Calculated properties

| compound | case | method | remark | result |
|---|---|---|---|---|
| a free-standing (111) film of 5 cation layers cut from polar orthorhombic (Pca21) Hf0.5Zr0.5O2 | polar axis c, Hf and Zr in alternate planes, 1×2 cell, with 1 × (O²⁻ added on the positive face and O²⁻ taken off on the negative face) per 91 Å² cell | r2SCAN+rVV10 | not checked against measurements | average bond length d_avg in cation layer 1 counted from the face on the positive side of the polarization 2.104 Å; average bond length d_avg in cation layer 2 counted from the face on the positive side of the polarization 2.137 Å; average bond length d_avg in cation layer 3 counted from the face on the positive side of the polarization 2.138 Å; average bond length d_avg in cation layer 4 counted from the face on the positive side of the polarization 2.138 Å; average bond length d_avg in cation layer 5 counted from the face on the positive side of the polarization 2.112 Å |
| unsupported 8-cation-layer (101) slab cleaved from ferroelectric o-ZrO₂ (Pca21) | polar c direction, ε∥ = -3% (biaxial), each 35 Å² cell carrying 1 extra OH⁻ on its positive surface and 1 extra H⁺ on its negative surface | r2SCAN+rVV10 | not checked against measurements | average bond length d_avg in cation layer 1 counted from the face on the positive side of the polarization 2.068 Å; average bond length d_avg in cation layer 2 counted from the face on the positive side of the polarization 2.154 Å; average bond length d_avg in cation layer 3 counted from the face on the positive side of the polarization 2.138 Å; average bond length d_avg in cation layer 4 counted from the face on the positive side of the polarization 2.127 Å; average bond length d_avg in cation layer 5 counted from the face on the positive side of the polarization 2.126 Å; average bond length d_avg in cation layer 6 counted from the face on the positive side of the polarization 2.126 Å |
| a free-standing (011) film of 5 cation layers cut from polar orthorhombic (Pmn21) HfO2 | indexed on a 3.4 × 5.1 × 3.8 Å cell, with 4 H2O taken up on each face per 43 Å² cell, faces named by its polarization as cut | r2SCAN+rVV10 | not checked against measurements; the film left that phase as it relaxed, and what it became depends on the search | average bond length d_avg in cation layer 1 counted from the face on the positive side of the polarization 2.130 Å; average bond length d_avg in cation layer 2 counted from the face on the positive side of the polarization 2.119 Å; average bond length d_avg in cation layer 3 counted from the face on the positive side of the polarization 2.120 Å; average bond length d_avg in cation layer 4 counted from the face on the positive side of the polarization 2.120 Å; average bond length d_avg in cation layer 5 counted from the face on the positive side of the polarization 2.128 Å |
| isolated GeO₂(110) slab of 5 cation planes built from the α-PbO₂-like Pbcn phase | pristine surface, indexed using lattice parameters 4.3, 5.3 and 4.8 Å | r2SCAN+rVV10 | not checked against measurements | ⟨d_bond⟩ in cation layer 1 from the surface (both faces averaged) 1.869 Å; ⟨d_bond⟩ in cation layer 2 from the surface (both faces averaged) 1.887 Å; ⟨d_bond⟩ in cation layer 3 from the surface (both faces averaged) 1.891 Å |
| free-standing (101)-oriented anatase TiO₂ film (I41/amd, 4 cation layers thick) | 2 by 1 cell, top and bottom faces each with 2 × (O removed, NH put in its place) per 39 Å² cell | r2SCAN+rVV10 | not checked against measurements | ⟨d_bond⟩ in cation layer 1 from the surface (both faces averaged) 1.932 Å; ⟨d_bond⟩ in cation layer 2 from the surface (both faces averaged) 1.947 Å |
| freestanding (010)-oriented film of θ-phase Al₂O₃ (C2/m, 9 cation layers thick) | pristine surface, indexed using lattice parameters 11.8, 2.9 and 5.6 Å | r2SCAN+rVV10 | not checked against measurements | ⟨d_bond⟩ in cation layer 1 from the surface (both faces averaged) 1.763 Å; ⟨d_bond⟩ in cation layer 2 from the surface (both faces averaged) 1.810 Å; ⟨d_bond⟩ in cation layer 3 from the surface (both faces averaged) 1.848 Å; ⟨d_bond⟩ in cation layer 4 from the surface (both faces averaged) 1.850 Å; ⟨d_bond⟩ in cation layer 5 from the surface (both faces averaged) 1.850 Å |
| a free-standing (100) film of 6 cation layers cut from body-centred tetragonal (P42/mnm) AlN | indexed on a 5.3 × 5.3 × 3.1 Å cell, bare | r2SCAN+rVV10 | not checked against measurements | ⟨d_bond⟩ in cation layer 1 from the surface (both faces averaged) 1.831 Å; ⟨d_bond⟩ in cation layer 2 from the surface (both faces averaged) 1.874 Å; ⟨d_bond⟩ in cation layer 3 from the surface (both faces averaged) 1.881 Å |
| freestanding Ga₂O₃ membrane with (010) faces and 10 cation layers, taken from the β polymorph (C2/m) | HF adsorbed on both surfaces at 3 per 69 Å² each, indexed to lattice parameters 12.2, 3.0 and 5.8 Å | r2SCAN+rVV10 | not checked against measurements | ⟨d_bond⟩ in cation layer 1 from the surface (both faces averaged) 1.852 Å; ⟨d_bond⟩ in cation layer 2 from the surface (both faces averaged) 1.933 Å; ⟨d_bond⟩ in cation layer 3 from the surface (both faces averaged) 1.928 Å; ⟨d_bond⟩ in cation layer 4 from the surface (both faces averaged) 1.930 Å; ⟨d_bond⟩ in cation layer 5 from the surface (both faces averaged) 1.929 Å |